DFT results

Co in P63/mmc (under a constant hydrostatic pressure of 4 GPa, in shear on (0001) along [1-100], other stresses relaxed, stress and strain counted from the hydrostatic state) was studied in RPBE, where its true shear stress τ at γ = 8.8% equals 6.01 GPa, its true shear stress τ at γ = 9.6% equals 5.86 GPa and its true shear stress τ at γ = 10.5% equals 5.48 GPa.